Computed values

Sn3ZnS4 (Pm-3m) | DFT-LDA | density of electronic states g(E) within roughly 0.2 eV on either side of the Fermi level: 0.211 states/eV per atom | G<sub>H</sub>: 32.42 GPa | VRH-averaged elastic modulus E: 84.02 GPa | second-order elastic constant C<sub>11</sub>: 157.6 GPa | second-order elastic constant C<sub>12</sub>: 24.03 GPa | second-order elastic constant C<sub>44</sub>: 19.07 GPa
CaNiSi2 (P63/mmc), +2% uniaxial strain along [0001] | r²SCAN+rVV10 | density of electronic states g(E) within roughly 0.2 eV on either side of the Fermi level: 0.294 states/eV per atom | E<sub>strained</sub> − E<sub>unstrained</sub>: 2.211 meV per atom | tension-positive uniaxial stress: 2.034 GPa
GaAlNb<sub>6</sub>C<sub>2</sub> (Amm2) | DFT (PBEsol) | density of electronic states g(E) within roughly 0.2 eV on either side of the Fermi level: 0.433 states/eV per atom
TiW<sub>2</sub>SiC<sub>4</sub> (P3m1) | r2SCAN meta-GGA | density of electronic states g(E) within roughly 0.2 eV on either side of the Fermi level: 0.464 states/eV per atom | G<sub>H</sub>: 67.98 GPa | VRH-averaged elastic modulus E: 184.8 GPa | second-order elastic constant C<sub>11</sub>: 312.9 GPa | second-order elastic constant C<sub>12</sub>: 169.3 GPa | second-order elastic constant C<sub>13</sub>: 163.6 GPa
CdAu<sub>3</sub> (I4/mmm), +2% uniaxial strain along [110] | HSE06 hybrid DFT | density of electronic states g(E) within roughly 0.2 eV on either side of the Fermi level: 0.245 states/eV per atom | average band velocity magnitude at E<sub>F</sub>: 15.66 10⁵ m/s
Cu<sub>2</sub>Cd<sub>2</sub>PAs (P-6m2) | HSE06 hybrid DFT | density of electronic states g(E) within roughly 0.2 eV on either side of the Fermi level: 0.197 states/eV per atom
Cu<sub>5</sub>Ag (P2/m) | optB88-vdW+SOC | density of electronic states g(E) within roughly 0.2 eV on either side of the Fermi level: 0.271 states/eV per atom
Mn<sub>2</sub>TaB<sub>4</sub> (Immm) | r2SCAN meta-GGA | density of electronic states g(E) within roughly 0.2 eV on either side of the Fermi level: 0.252 states/eV per atom | spin polarization around the Fermi energy: -31.12 % | largest on-site spin moment: 2.314 Bohr magnetons
Ta2NiSi2 (P4/mbm) | optB88-vdW | density of electronic states g(E) within roughly 0.2 eV on either side of the Fermi level: 0.597 states/eV per atom
Bi<sub>3</sub>Se<sub>4</sub> (R-3m), at 0.5 GPa | r²SCAN+D3(BJ) | density of electronic states g(E) within roughly 0.2 eV on either side of the Fermi level: 0.387 states/eV per atom
PtPd<sub>3</sub>CoCu<sub>5</sub> (Pmm2) | r2SCAN meta-GGA | density of electronic states g(E) within roughly 0.2 eV on either side of the Fermi level: 0.549 states/eV per atom | spin polarization around the Fermi energy: -20.61 % | largest on-site spin moment: 2.109 Bohr magnetons
LaFe2Sn (P63/mmc) | r2SCAN meta-GGA | density of electronic states g(E) within roughly 0.2 eV on either side of the Fermi level: 0.676 states/eV per atom | spin polarization around the Fermi energy: -47.40 % | largest on-site spin moment: 2.667 Bohr magnetons
FeTi2Si2 (P4/mbm), +1.5% biaxial strain in the (100) plane, other dimensions held | DFT (PBEsol) | density of electronic states g(E) within roughly 0.2 eV on either side of the Fermi level: 0.623 states/eV per atom | spin polarization around the Fermi energy: -11.78 % | largest on-site spin moment: 0.948 Bohr magnetons | average in-plane stress (tensile positive): 5.651 GPa
Au<sub>4</sub>NbMg<sub>3</sub> (P4/mmm), +2% biaxial strain in the (001) plane | revTPSS (remark: doubtful: the k-mesh, or the interpolation on it, may be too coarse) | density of electronic states g(E) within roughly 0.2 eV on either side of the Fermi level: 0.417 states/eV per atom
NiCoMn<sub>5</sub> (R3m), -1% biaxial strain in the (0001) plane | DFT-LDA | density of electronic states g(E) within roughly 0.2 eV on either side of the Fermi level: 1.420 states/eV per atom
Fe<sub>3</sub>Ta<sub>2</sub>Zr (P4/mmm) | LDA (VWN) | density of electronic states g(E) within roughly 0.2 eV on either side of the Fermi level: 0.860 states/eV per atom | spin polarization around the Fermi energy: 55.49 % | largest on-site spin moment: 0.773 Bohr magnetons
ZrS (P4/nmm), +1% uniaxial strain along [100] | HSE06 hybrid DFT | density of electronic states g(E) within roughly 0.2 eV on either side of the Fermi level: 0.477 states/eV per atom | average band velocity magnitude at E<sub>F</sub>: 6.138 10⁵ m/s
AuRu<sub>3</sub>Y<sub>2</sub> (R-3m) | BEEF-vdW | density of electronic states g(E) within roughly 0.2 eV on either side of the Fermi level: 1.184 states/eV per atom
ThCr2Si2-type Rh<sub>2</sub>BaAs<sub>2</sub>, +2% uniaxial strain along [001] | r2SCAN meta-GGA | density of electronic states g(E) within roughly 0.2 eV on either side of the Fermi level: 0.630 states/eV per atom | E<sub>strained</sub> − E<sub>unstrained</sub>: 1.595 meV per atom | tension-positive uniaxial stress: 1.465 GPa
Ni<sub>2</sub>Se (Cmcm), -2% uniaxial strain along [001] | rVV10 | density of electronic states g(E) within roughly 0.2 eV on either side of the Fermi level: 1.189 states/eV per atom | E<sub>strained</sub> − E<sub>unstrained</sub>: 1.686 meV per atom | tension-positive uniaxial stress: -1.762 GPa
PbO2 (Fm-3m), at 4.5 GPa | DFT-LDA | density of electronic states g(E) within roughly 0.2 eV on either side of the Fermi level: 0.212 states/eV per atom | average band velocity magnitude at E<sub>F</sub>: 2.287 10⁵ m/s
Zn<sub>4</sub>Ag<sub>4</sub>Cu (I4/mmm) | DFT (PBEsol) | density of electronic states g(E) within roughly 0.2 eV on either side of the Fermi level: 0.265 states/eV per atom | G<sub>H</sub>: 22.89 GPa | VRH-averaged elastic modulus E: 64.48 GPa | second-order elastic constant C<sub>11</sub>: 171.6 GPa | second-order elastic constant C<sub>12</sub>: 68.89 GPa | second-order elastic constant C<sub>13</sub>: 112.8 GPa
InNiRhMn (Pmmm) | WC | density of electronic states g(E) within roughly 0.2 eV on either side of the Fermi level: 0.409 states/eV per atom | average band velocity magnitude at E<sub>F</sub>: 4.409 10⁵ m/s | spin polarization around the Fermi energy: -6.51 % | largest on-site spin moment: 3.641 Bohr magnetons
CaInF6 (Fm-3m), -3% biaxial strain in the (001) plane | DFT (PBEsol) (remark: doubtful: the average over energy may be far from the value at the Fermi level itself, and can even change the other way) | density of electronic states g(E) within roughly 0.2 eV on either side of the Fermi level: 1.736 states/eV per atom
GaCe (Cmcm) | r²SCAN+SOC | density of electronic states g(E) within roughly 0.2 eV on either side of the Fermi level: 1.265 states/eV per atom | largest on-site spin moment: 0.917 Bohr magnetons | highest atom-resolved orbital moment m<sub>L</sub> in absolute value: 0.189 Bohr magnetons
CuAgCl<sub>6</sub> (R-3), at 4.5 GPa | r2SCAN meta-GGA | density of electronic states g(E) within roughly 0.2 eV on either side of the Fermi level: 0.834 states/eV per atom
In<sub>4</sub>NPAs<sub>2</sub> (P3m1), at 1 GPa | r2SCAN meta-GGA | density of electronic states g(E) within roughly 0.2 eV on either side of the Fermi level: 0.079 states/eV per atom
MnPdCoFe<sub>3</sub> (P3m1) | HISS | density of electronic states g(E) within roughly 0.2 eV on either side of the Fermi level: 0.342 states/eV per atom | spin polarization around the Fermi energy: -44.37 % | largest on-site spin moment: 3.917 Bohr magnetons
VNbTaN<sub>3</sub> (P3m1), +1% biaxial strain in the (0001) plane | r²SCAN-L | density of electronic states g(E) within roughly 0.2 eV on either side of the Fermi level: 0.098 states/eV per atom
ZnCuPdLa (R3m) | LDA+SOC | density of electronic states g(E) within roughly 0.2 eV on either side of the Fermi level: 0.623 states/eV per atom | average band velocity magnitude at E<sub>F</sub>: 4.790 10⁵ m/s
WC-type MoP, -2% biaxial strain in the (11-20) plane | r²SCAN+D3(BJ) | density of electronic states g(E) within roughly 0.2 eV on either side of the Fermi level: 0.373 states/eV per atom | average band velocity magnitude at E<sub>F</sub>: 6.395 10⁵ m/s | E<sub>strained</sub> − E<sub>unstrained</sub>: 18.21 meV per atom | average in-plane stress (tensile positive): -10.31 GPa
Rh2NiAl4 (R-3m) | DFT-LDA | density of electronic states g(E) within roughly 0.2 eV on either side of the Fermi level: 0.294 states/eV per atom